Within DFT (PBEsol), MnFeNi2 [Pmm2] (uniaxial [100] strain of -1.2%) is found to have a net magnetization of 1.2 μ_B/atom. CSi3 [P3m1] (uniaxially strained by +1% along [0001], zero transverse strain) was studied in DFT (PBE) (remark: without LO-TO splitting), where its highest-frequency Γ mode without LO–TO splitting equals 682 cm⁻¹. Within GFN1-xTB (tight binding), ordered Hf0.25Ti0.75O2 [Cmmm] (biaxially strained by -3% in the (100) plane) is found to have a computed band gap E_g of 1.4 eV. Within rev-vdW-DF2, hexagonal GeSb4Te7 [P-3m1] is found to have a lattice parameter along the a axis of 4.310 Å, a length of lattice vector c of 23.60 Å, a density of 6.357 g/cm^3, a mean nearest-neighbour (NN) spacing of 3.033 Å, a smallest first-neighbour distance of antimony of 3.025 Å and a distance from antimony to the furthest atom in its first coordination sphere of 3.195 Å. When GeSb4Te7 (P-3m1) is measured, a = 4.21, c = 23.65 Å (hexagonal) and the density is 6.503 g/cm³ (trigonal, calculated from lattice parameters). Within rev-vdW-DF2, Ge2NF [Aem2] (at p = 3 GPa) is found to have a lattice parameter along the a axis of 7.642 Å, a cell parameter along the b axis of 5.391 Å, a length of lattice vector c of 5.477 Å, a density of 5.248 g/cm^3, a mean nearest-neighbour (NN) spacing of 2.000 Å and a smallest first-neighbour distance of germanium of 1.951 Å. Within HSE06@PBE, 18H-SiC (biaxially strained by +2% in the (11-20) plane) is found to have a computed band gap E_g of 2.7 eV. In the lab, unstrained SiC (4H, P63mc) shows a band gap of 3.2 eV (300 K). Within r2SCAN meta-GGA, NiSi [Pmmn] (-1.5% uniaxial strain along [100]) is found to have a distance from silicon to the furthest atom in its first coordination sphere of 2.368 Å and a strain averaged over the two transverse directions of 0.527 %. ordered In0.8Ga0.2Sb [R3m] (uniaxial [11-20] strain of +0.5%) was studied in PET-OMAD-S (machine-learned potential), where its strain energy E_s equals 0.140 meV atom⁻¹ and its longitudinal stress in uniaxial tension (+) or compression (−) equals 0.269 GPa. ordered ZnS0.75Te0.25 [Cm] was studied in Stillinger-Weber (force field) (remark: without LO-TO splitting), where its highest-frequency Γ mode without LO–TO splitting equals 442 cm⁻¹. Within DFT (PBEsol), Mn5FeGe2 [Amm2] (sheared by +3% between the [100] and [010] axes) is found to have a net magnetization of 1.1 μ_B/atom. C15 YIr2 [Fd-3m] (-1.5% biaxial strain in the (001) plane) was studied in r2SCAN meta-GGA, where its electronic DOS in a window of about ±0.2 eV centered on the Fermi energy equals 0.560 states/eV per atom, its strain energy E_s equals 7.983 meV atom⁻¹ and its mean in-plane normal stress in the tension-positive convention equals -4.780 GPa. Within DFT (PBEsol), LaAlO3 [Cmcm] is found to have an enthalpy of formation of -3.4 eV/atom. Experimentally, La2Al2O6 (R-3c) has a formation enthalpy of -3588 kJ/mol, or -3.7185 eV/atom (298 K). LiLa2ZnGa2 [P-6m2] was studied in DFT (PBE), where its computed band gap E_g equals 0.0 eV. Within r2SCAN meta-GGA, AuCd [Pm-3m] (keeping the AuZn lattice) is found to have an elastic constant C44 of 116.6 GPa and a ν_VRH of 0.438. Measurements on unstrained AuCd (bcc, Pm-3m) find a C44 of 43.9 GPa (single crystal, ordered). Within r2SCAN meta-GGA, KAsSiO [R3m] is found to have an enthalpy of formation of -0.7 eV/atom. Ba2ZrPbO6 [P4/mmm] (biaxially strained by -1% in the (110) plane) was studied in DFT (PBE), where its computed direct band gap equals 1.728 eV. An atomically thin sheet of CuF2 (keeping the AgF2 lattice) was studied in PBE+U, where its ionization energy equals 8.2 eV. Within r2SCAN+SOC, TiTaRu2 [P4/mmm] is found to have an electronic DOS in a window of about ±0.2 eV centered on the Fermi energy of 0.700 states/eV per atom and a ⟨v_F⟩ of 3.494 10⁵ m/s. Within PBE+U, ordered Si0.5Ge0.5O2 [Pmn2_1] is found to have a hole effective mass (harmonic mean over directions) of 1.311 m_0. anatase (TiO2) was studied in DFT (PBE), where its computed band gap E_g equals 2.2 eV. In the lab, it shows a band gap of 3.2 eV (anatase, bulk). Within DFT (PBEsol), HgNiO2 [R-3m] (keeping the CdNiO2 lattice) is found to have a mean nearest-neighbour (NN) spacing of 2.117 Å and a ⟨d⟩ from the Hg site to its 6 NNs of 2.482 Å. Within DFT (PBE), RhIrO4 [Cmmm] (+2% biaxial strain in the (100) plane) is found to have an atomic volume of 11 Å³/atom. Fe4Co3Pt [P4/mmm] (biaxially strained by -1% in the (100) plane) was studied in DFT (PBE), where its length of lattice vector c equals 2.851 Å, its density equals 10.17 g/cm^3, its mean nearest-neighbour (NN) spacing equals 2.465 Å, its smallest first-neighbour distance of platinum equals 2.600 Å, its distance from platinum to the furthest atom in its first coordination sphere equals 2.960 Å and its out-of-plane strain normal to (100) equals 1.734 %. ZnTiO2Cl2 [Pmm2] was studied in DFT-LDA, where its computed band gap E_g equals 2.1 eV.